Computed values

* Sr4TaNb3O14 (Amm2): SevenNet-l3i5 (machine-learned potential) (remark: doubtful: the cell and its end members may not have kept one structure) energy relative to the composition-weighted average of Sr2Ta2O7 and Sr2Nb2O7 in their Cmcm forms -0.850 meV per atom